Calculated properties

Within r2SCAN meta-GGA, tetragonal PdSrLi₃ (I4mm, No. 107) is found to have a volume of 24 Å³ per atom.